DFT results

HSE06+D3 run on Li₂Ca₅(CO₃)₆·2H₂O [Pc, No. 7] finished: calculated band gap = 7.01 eV